At the transition-state theory on r²SCAN+rVV10 level, the reaction AsCl3(g) → AsCl2* + Cl* (dissociative adsorption) at the two atoms of one dimer (bare Ge and bare Ge) on otherwise H-covered Ge(001) with a (2×1) reconstruction (surface supercell of 2.56 nm²) (remark: this method missed its lab check on barriers; a barrierless path may exist) shows a base-10 logarithm of the per-site rate (s⁻¹, per free site) of barrier crossing from the gas at 1 Torr and 500 °C of 4.5, a log10 of the rate coefficient in s⁻¹ for crossing the barrier out of the adsorbed state at 300 °C of 11.9, a log10 of the rate coefficient in s⁻¹ for crossing the barrier out of the adsorbed state at 400 °C of 11.9 and a log10 of the rate coefficient in s⁻¹ for crossing the barrier out of the adsorbed state at 500 °C of 12.0.
At the transition-state theory on r²SCAN+rVV10 level, the reaction O-WCl3(OH)* + H2O → O-WCl2(OH)2* + HCl (co-reactant's ligand exchange; following O-H* + WCl5 → O-WCl4* + HCl and then O-WCl4* + H2O → O-WCl3(OH)* + HCl; the grafted W is bonded to one O and one OH of the surface) on α-cristobalite SiO2(101) with 4.9 single Si-OH groups per nm² (surface supercell of 1.63 nm²) (remark: this method missed its lab check on barriers; a higher saddle may lie on the way; a lower path may exist; the products lie above the transition state) shows a base-10 logarithm of the per-site rate (s⁻¹, per free site) of barrier crossing from the gas at 1 Torr and 300 °C of 3.2, a base-10 logarithm of the per-site rate (s⁻¹, per free site) of barrier crossing from the gas at 1 Torr and 400 °C of 3.1, a log10 of the rate coefficient in s⁻¹ for crossing the barrier out of the adsorbed state at 100 °C of -1.2, a log10 of the rate coefficient in s⁻¹ for crossing the barrier out of the adsorbed state at 200 °C of 1.6, a log10 of the rate coefficient in s⁻¹ for crossing the barrier out of the adsorbed state at 300 °C of 3.5 and a log10 of the rate coefficient in s⁻¹ for crossing the barrier out of the adsorbed state at 400 °C of 4.8.